Simulation summary

At the r2SCAN+rVV10 level, Li on W's site in 2H-WSe2 (P63/mmc) shows a distance from the Li atom to its nearest neighbour, Se (charge 0) of 2.56 Å and a displacement of the Li atom from the lattice site (charge 0) of 0.16 Å.